First-principles data

RhNi3Sc2 [R-3m] was studied in DFT (r2SCAN), where its plasma frequency equals 3.94 eV, its rms Fermi velocity equals 2.98 ×10⁵ m/s, its resistivity times mean free path equals 10.5 ×10⁻¹⁶ Ω m², its lowest plasma frequency equals 3.92 eV, its highest plasma frequency equals 3.97 eV and its resistivity times mean free path along best axis equals 10.4 ×10⁻¹⁶ Ω m².

Sn4Pd2La3 [C2/m] was studied in DFT (r2SCAN), where its plasma frequency equals 2.48 eV, its rms Fermi velocity equals 3.61 ×10⁵ m/s, its resistivity times mean free path equals 31.4 ×10⁻¹⁶ Ω m², its lowest plasma frequency equals 1.60 eV, its highest plasma frequency equals 3.00 eV and its resistivity times mean free path along best axis equals 23.8 ×10⁻¹⁶ Ω m².

Within DFT (r2SCAN), In2Au6Sb [P-3m1] is found to have a plasma frequency of 6.67 eV, a rms Fermi velocity of 10.4 ×10⁵ m/s, a resistivity times mean free path of 12.0 ×10⁻¹⁶ Ω m², a lowest plasma frequency of 5.72 eV, a highest plasma frequency of 7.09 eV and a resistivity times mean free path along best axis of 10.5 ×10⁻¹⁶ Ω m².

La7Ga3N2 [Cmmm] was studied in DFT (r2SCAN), where its plasma frequency equals 2.52 eV, its rms Fermi velocity equals 2.93 ×10⁵ m/s, its resistivity times mean free path equals 25.5 ×10⁻¹⁶ Ω m², its lowest plasma frequency equals 2.48 eV, its highest plasma frequency equals 2.58 eV and its resistivity times mean free path along best axis equals 23.9 ×10⁻¹⁶ Ω m².

Within DFT (r2SCAN), TiRuPt [Amm2] is found to have a plasma frequency of 4.39 eV, a rms Fermi velocity of 3.90 ×10⁵ m/s, a resistivity times mean free path of 10.6 ×10⁻¹⁶ Ω m², a lowest plasma frequency of 3.09 eV, a highest plasma frequency of 5.35 eV and a resistivity times mean free path along best axis of 7.40 ×10⁻¹⁶ Ω m².

Within DFT (r2SCAN), AgCa3Si3 [C2/m] is found to have a plasma frequency of 2.54 eV, a rms Fermi velocity of 5.18 ×10⁵ m/s, a resistivity times mean free path of 40.9 ×10⁻¹⁶ Ω m², a lowest plasma frequency of 1.20 eV, a highest plasma frequency of 3.42 eV and a resistivity times mean free path along best axis of 24.1 ×10⁻¹⁶ Ω m².

Within r²SCAN+rVV10, La8GeSb5 [I-4] is found to have a plasma frequency of 1.96 eV, a rms Fermi velocity of 2.11 ×10⁵ m/s, a resistivity times mean free path of 28.3 ×10⁻¹⁶ Ω m², a lowest plasma frequency of 1.68 eV, a highest plasma frequency of 2.09 eV and a resistivity times mean free path along best axis of 25.2 ×10⁻¹⁶ Ω m².

Within DFT (r2SCAN), ZnCo8Nb3 [R3m] is found to have a plasma frequency of 2.39 eV, a rms Fermi velocity of 1.52 ×10⁵ m/s, a resistivity times mean free path of 14.8 ×10⁻¹⁶ Ω m², a lowest plasma frequency of 2.05 eV, a highest plasma frequency of 2.55 eV and a resistivity times mean free path along best axis of 13.2 ×10⁻¹⁶ Ω m².

In6LaCa [P4/mmm] was studied in DFT (r2SCAN), where its plasma frequency equals 5.77 eV, its rms Fermi velocity equals 8.28 ×10⁵ m/s, its resistivity times mean free path equals 12.9 ×10⁻¹⁶ Ω m², its lowest plasma frequency equals 5.63 eV, its highest plasma frequency equals 6.06 eV and its resistivity times mean free path along best axis equals 11.8 ×10⁻¹⁶ Ω m².

IrFe2Zr3 [P4/mmm] was studied in DFT (r2SCAN), where its plasma frequency equals 4.06 eV, its rms Fermi velocity equals 4.27 ×10⁵ m/s, its resistivity times mean free path equals 14.7 ×10⁻¹⁶ Ω m², its lowest plasma frequency equals 3.90 eV, its highest plasma frequency equals 4.14 eV and its resistivity times mean free path along best axis equals 13.6 ×10⁻¹⁶ Ω m².

Ir4RuNb5 [P4/mmm] was studied in DFT (r2SCAN), where its plasma frequency equals 6.69 eV, its rms Fermi velocity equals 5.66 ×10⁵ m/s, its resistivity times mean free path equals 6.73 ×10⁻¹⁶ Ω m², its lowest plasma frequency equals 5.41 eV, its highest plasma frequency equals 7.24 eV and its resistivity times mean free path along best axis equals 5.71 ×10⁻¹⁶ Ω m².

Pt2NiLa4 [C2/m] was studied in DFT (r2SCAN), where its plasma frequency equals 2.95 eV, its rms Fermi velocity equals 3.79 ×10⁵ m/s, its resistivity times mean free path equals 22.6 ×10⁻¹⁶ Ω m², its lowest plasma frequency equals 2.53 eV, its highest plasma frequency equals 3.29 eV and its resistivity times mean free path along best axis equals 17.6 ×10⁻¹⁶ Ω m².

Within DFT (r2SCAN), AlGa4Ag2 [R-3m] is found to have a plasma frequency of 7.57 eV, a rms Fermi velocity of 11.9 ×10⁵ m/s, a resistivity times mean free path of 10.8 ×10⁻¹⁶ Ω m², a lowest plasma frequency of 5.49 eV, a highest plasma frequency of 8.42 eV and a resistivity times mean free path along best axis of 9.04 ×10⁻¹⁶ Ω m².

Within DFT (r2SCAN), HoGa3 [Pm-3m] is found to have a plasma frequency of 7.24 eV, a rms Fermi velocity of 9.39 ×10⁵ m/s and a resistivity times mean free path of 9.53 ×10⁻¹⁶ Ω m².

Within DFT (r2SCAN), Al5Ag2 [R-3m] is found to have a plasma frequency of 7.82 eV, a rms Fermi velocity of 10.5 ×10⁵ m/s, a resistivity times mean free path of 9.18 ×10⁻¹⁶ Ω m², a lowest plasma frequency of 7.55 eV, a highest plasma frequency of 7.95 eV and a resistivity times mean free path along best axis of 8.86 ×10⁻¹⁶ Ω m².

Within DFT (r2SCAN), cubic silicon diarsenide is found to have a plasma frequency of 3.08 eV, a rms Fermi velocity of 6.87 ×10⁵ m/s and a resistivity times mean free path of 36.3 ×10⁻¹⁶ Ω m².

Al2Pt3Sr3 [Pnma] was studied in DFT (r2SCAN), where its plasma frequency equals 2.03 eV, its rms Fermi velocity equals 3.51 ×10⁵ m/s, its resistivity times mean free path equals 45.2 ×10⁻¹⁶ Ω m², its lowest plasma frequency equals 1.60 eV, its highest plasma frequency equals 2.54 eV and its resistivity times mean free path along best axis equals 29.6 ×10⁻¹⁶ Ω m².

Sn3AgBa2 [Fmmm] was studied in DFT (r2SCAN), where its plasma frequency equals 1.23 eV, its rms Fermi velocity equals 2.85 ×10⁵ m/s, its resistivity times mean free path equals 101 ×10⁻¹⁶ Ω m², its lowest plasma frequency equals 0.93 eV, its highest plasma frequency equals 1.57 eV and its resistivity times mean free path along best axis equals 64.9 ×10⁻¹⁶ Ω m².

Within DFT (r2SCAN), ScCu5Sn2 [P4/mmm] is found to have a plasma frequency of 4.81 eV, a rms Fermi velocity of 6.40 ×10⁵ m/s, a resistivity times mean free path of 14.5 ×10⁻¹⁶ Ω m², a lowest plasma frequency of 4.47 eV, a highest plasma frequency of 4.98 eV and a resistivity times mean free path along best axis of 14.5 ×10⁻¹⁶ Ω m².

Ni6NbSc [Pmm2] was studied in DFT (r2SCAN), where its plasma frequency equals 3.16 eV, its rms Fermi velocity equals 3.15 ×10⁵ m/s, its resistivity times mean free path equals 17.0 ×10⁻¹⁶ Ω m², its lowest plasma frequency equals 2.97 eV, its highest plasma frequency equals 3.32 eV and its resistivity times mean free path along best axis equals 15.0 ×10⁻¹⁶ Ω m².

CaEu2Cu2O6 [C2/c] was studied in r²SCAN+U, where its plasma frequency equals 0.31 eV, its rms Fermi velocity equals 0.62 ×10⁵ m/s, its resistivity times mean free path equals 402 ×10⁻¹⁶ Ω m², its lowest plasma frequency equals 0.14 eV, its highest plasma frequency equals 0.39 eV and its resistivity times mean free path along best axis equals 271 ×10⁻¹⁶ Ω m².

Within DFT (r2SCAN), Ir2Y2Si2C [C2/m] is found to have a plasma frequency of 3.15 eV, a rms Fermi velocity of 3.97 ×10⁵ m/s, a resistivity times mean free path of 20.7 ×10⁻¹⁶ Ω m², a lowest plasma frequency of 2.37 eV, a highest plasma frequency of 3.54 eV and a resistivity times mean free path along best axis of 15.9 ×10⁻¹⁶ Ω m².

RhMgSc [Pnma] was studied in DFT (r2SCAN), where its plasma frequency equals 3.87 eV, its rms Fermi velocity equals 4.27 ×10⁵ m/s, its resistivity times mean free path equals 15.3 ×10⁻¹⁶ Ω m², its lowest plasma frequency equals 3.69 eV, its highest plasma frequency equals 4.19 eV and its resistivity times mean free path along best axis equals 12.4 ×10⁻¹⁶ Ω m².

Nb12PdIn3 [Pmmm] was studied in DFT (r2SCAN), where its plasma frequency equals 2.60 eV, its rms Fermi velocity equals 1.89 ×10⁵ m/s, its resistivity times mean free path equals 15.5 ×10⁻¹⁶ Ω m², its lowest plasma frequency equals 1.98 eV, its highest plasma frequency equals 3.05 eV and its resistivity times mean free path along best axis equals 11.6 ×10⁻¹⁶ Ω m².